{"compound": "Ag located at the Σ5 (001) twist grain boundary of fcc Cu", "system": "areal solute density 1/0.64 nm⁻²", "method": "PBEsol", "remark": "the same calculation in r2SCAN missed its lab check", "segregation energy at the most stable site, relative to a substitutional site in bulk Cu (negative = favorable segregation) [eV]": -0.51}